Task: estimate the Boltzmann equation in r2SCAN result for Al2S2Se (I4_1md).
Answer: off-diagonal fraction κOD/κL at 300 K (BTE, r2SCAN) 2.11 %, κph anisotropy (most conductive over least conductive direction) at T = 300 K in r2SCAN 1.02, lattice thermal conductivity along the least conductive direction at 300 K (r2SCAN) 5.43 W/m-K, mean fractional phonon linewidth ⟨Γ/ω⟩ at T = 300 K from r²SCAN 1.2 % and lattice thermal conductivity (κxx + κyy + κzz)/3 at 300 K (r2SCAN, BTE) 5.46 W/m-K

Task: estimate the Boltzmann equation in r2SCAN result for KO8Ta3 (P2_1/c).
Answer: off-diagonal fraction κOD/κL at 300 K (BTE, r2SCAN) 27.21 %, anisotropy factor κ_lat(max)/κ_lat(min) at T = 300 K from the BTE with the r2SCAN meta-GGA 2.39, lowest directional κL at 300 K (r2SCAN, phonon BTE) 1.34 W/m-K, average relative linewidth ⟨Γ/ω⟩ at 300 K from the r2SCAN phonon Boltzmann equation 2.44 % and lattice thermal conductivity (κxx + κyy + κzz)/3 at 300 K in r2SCAN 2.06 W/m-K

Q: What does Boltzmann equation in r2SCAN give for Al4O11Y4 (P1)?
A: The off-diagonal fraction κOD/κL at 300 K (BTE, r2SCAN) is 7.00 %, the anisotropy factor κ_lat(max)/κ_lat(min) at T = 300 K from the BTE with the r2SCAN meta-GGA is 1.41, the lowest directional κL at 300 K (r2SCAN, phonon BTE) is 7.39 W/m-K, the average relative linewidth ⟨Γ/ω⟩ at 300 K from the r2SCAN phonon Boltzmann equation is 1.70 % and the lattice thermal conductivity (κxx + κyy + κzz)/3 at 300 K in r2SCAN is 9.09 W/m-K.

Q: What does Boltzmann equation in r2SCAN give for In6O12Te (R-3)?
A: The off-diagonal fraction κOD/κL at 300 K (BTE, r2SCAN) is 10.00 %, the anisotropy factor κ_lat(max)/κ_lat(min) at T = 300 K from the BTE with the r2SCAN meta-GGA is 1.30, the lowest directional κL at 300 K (r2SCAN, phonon BTE) is 4.63 W/m-K, the average relative linewidth ⟨Γ/ω⟩ at 300 K from the r2SCAN phonon Boltzmann equation is 2.40 % and the lattice thermal conductivity (κxx + κyy + κzz)/3 at 300 K in r2SCAN is 5.09 W/m-K.

Q: What does Boltzmann equation in r2SCAN give for InNOSr (Pca2_1)?
A: The off-diagonal fraction κOD/κL at 300 K (BTE, r2SCAN) is 5.27 %, the anisotropy factor κ_lat(max)/κ_lat(min) at T = 300 K from the BTE with the r2SCAN meta-GGA is 1.98, the lowest directional κL at 300 K (r2SCAN, phonon BTE) is 4.51 W/m-K, the average relative linewidth ⟨Γ/ω⟩ at 300 K from the r2SCAN phonon Boltzmann equation is 1.78 % and the lattice thermal conductivity (κxx + κyy + κzz)/3 at 300 K in r2SCAN is 6.44 W/m-K.

Task: estimate the Boltzmann equation in r2SCAN+rVV10 result for InNaSe2 (R-3m).
Answer: off-diagonal fraction κOD/κL at 300 K (BTE, r2SCAN) 8.00 %, anisotropy factor κ_lat(max)/κ_lat(min) at T = 300 K from the BTE with the r2SCAN meta-GGA 1.93, lowest directional κL at 300 K (r2SCAN, phonon BTE) 1.39 W/m-K, average relative linewidth ⟨Γ/ω⟩ at 300 K from the r2SCAN phonon Boltzmann equation 3.20 % and lattice thermal conductivity (κxx + κyy + κzz)/3 at 300 K (r2SCAN, BTE) 2.25 W/m-K

Q: What does Boltzmann equation in r2SCAN give for Ge3O12Sc4 (P-1)?
A: The off-diagonal fraction κOD/κL at 300 K (BTE, r2SCAN) is 19.27 %, the anisotropy factor κ_lat(max)/κ_lat(min) at T = 300 K from the BTE with the r2SCAN meta-GGA is 1.25, the lowest directional κL at 300 K (r2SCAN, phonon BTE) is 4.20 W/m-K, the average relative linewidth ⟨Γ/ω⟩ at 300 K from the r2SCAN phonon Boltzmann equation is 3.20 %, the lattice thermal conductivity (κxx + κyy + κzz)/3 at 300 K (r2SCAN, BTE) is 4.58 W/m-K and the r2SCAN orientationally averaged lattice thermal conductivity κ_lat for 20 nm grains at 300 K is 2.72 W/m-K.

Task: estimate the Boltzmann equation in r2SCAN result for AlNa3P2 (Ibam).
Answer: off-diagonal fraction κOD/κL at 300 K (BTE, r2SCAN) 21.17 %, anisotropy factor κ_lat(max)/κ_lat(min) at T = 300 K from the BTE with the r2SCAN meta-GGA 1.47, lowest directional κL at 300 K (r2SCAN, phonon BTE) 1.34 W/m-K, average relative linewidth ⟨Γ/ω⟩ at 300 K from the r2SCAN phonon Boltzmann equation 4.78 % and lattice thermal conductivity (κxx + κyy + κzz)/3 at 300 K (r2SCAN, BTE) 1.58 W/m-K